DFT results

PET-MAD-S 1.6 (machine-learned potential) run on LiCu2BiS4 (space group I-42m) finished: Voigt–Reuss–Hill shear modulus = 17.60 GPa, E_VRH = 47.54 GPa, C11 = 66.65 GPa, C12 = 42.50 GPa, C13 = 46.69 GPa, C33 = 75.11 GPa
PET-MAD-S 1.6 (machine-learned potential) run on monoclinic KAgSbCl6 (space group C2, monoclinic) finished: Voigt–Reuss–Hill shear modulus = 4.45 GPa, E_VRH = 12.18 GPa, polycrystalline Poisson's ratio ν (Hill average) = 0.369, longitudinal wave velocity of the polycrystalline aggregate = 2.711 km/s, polycrystalline shear wave velocity = 1.234 km/s, Debye characteristic temperature from elastic data = 132.7 K
PBEsol run on orthorhombic Zr5Cd (space group Cmmm, orthorhombic) finished: Voigt–Reuss–Hill shear modulus = 33.05 GPa, E_VRH = 89.22 GPa, polycrystalline Poisson's ratio ν (Hill average) = 0.350, longitudinal wave velocity of the polycrystalline aggregate = 4.437 km/s, polycrystalline shear wave velocity = 2.133 km/s, Debye characteristic temperature from elastic data = 256.1 K
PET-OMAD-S (machine-learned potential) run on hexagonal tungsten tetraboride (space group P63/mmc, hexagonal) finished: Voigt–Reuss–Hill shear modulus = 179.8 GPa, E_VRH = 441.5 GPa, C11 = 453.6 GPa, C12 = 113.5 GPa, C13 = 139.0 GPa, C33 = 843.5 GPa
PET-MAD-S 1.6 (machine-learned potential) run on tetragonal Mg2CuSn (space group P4/mmm, tetragonal) finished: Voigt–Reuss–Hill shear modulus = 21.52 GPa, E_VRH = 57.30 GPa, C11 = 87.30 GPa, C12 = 43.85 GPa, C13 = 46.39 GPa, C33 = 66.17 GPa
PBEsol run on tetragonal BaLaO2Cl (space group P4mm, tetragonal) finished: Voigt–Reuss–Hill shear modulus = 13.06 GPa, E_VRH = 35.48 GPa, C11 = 83.65 GPa, C12 = 31.82 GPa, C13 = 30.81 GPa
MACE-MPA-0 (machine-learned potential) run on tetragonal YTiN (space group P4/nmm, tetragonal) finished: Voigt–Reuss–Hill shear modulus = 76.47 GPa, E_VRH = 193.5 GPa, C11 = 219.4 GPa, C12 = 101.0 GPa, C13 = 93.83 GPa, C33 = 219.0 GPa
PET-OMat-S (machine-learned potential) run on Ta3NbMo2 (space group P4/mmm) finished: Voigt–Reuss–Hill shear modulus = 47.25 GPa, E_VRH = 131.6 GPa, C11 = 303.8 GPa, C12 = 162.3 GPa, C13 = 155.6 GPa, C33 = 291.5 GPa
PBEsol run on CsKTe (space group F-43m) finished: Voigt–Reuss–Hill shear modulus = 4.43 GPa, E_VRH = 11.90 GPa, C11 = 20.50 GPa, C12 = 8.78 GPa, C44 = 3.67 GPa
MACE-MPA-0 (machine-learned potential) run on hexagonal Nb4B2SnS (space group P-6m2, hexagonal) finished: Voigt–Reuss–Hill shear modulus = 91.09 GPa, E_VRH = 226.1 GPa, C11 = 253.8 GPa, C12 = 74.36 GPa, C13 = 101.9 GPa, C33 = 245.6 GPa
PBEsol run on rhombohedral Cd2In2O5 (space group R3m, rhombohedral) finished: Voigt–Reuss–Hill shear modulus = 26.63 GPa, E_VRH = 74.83 GPa, C11 = 175.9 GPa, C12 = 133.6 GPa, C13 = 92.72 GPa, C33 = 194.7 GPa
PET-OMat-S (machine-learned potential) run on trigonal Ti3MoCu2 (space group P-3m1, trigonal) finished: Voigt–Reuss–Hill shear modulus = 34.62 GPa, E_VRH = 95.84 GPa, C11 = 204.2 GPa, C12 = 122.1 GPa, C13 = 93.49 GPa, C33 = 217.6 GPa